Computed values

CoFeMn [I4mm], (100) surface plane, 7.0 Å slab | PBEsol | magnetization M 2.22 μ_B/atom
Ba3CdF8 [Pm], Lu substituting for Ba (site 1 of 3), 1 in 6 | PBE+D3 | calculated maximum gap around the Fermi energy 4.037 eV | calculated energy of the lowest unoccupied state relative to the highest occupied state 0.000 eV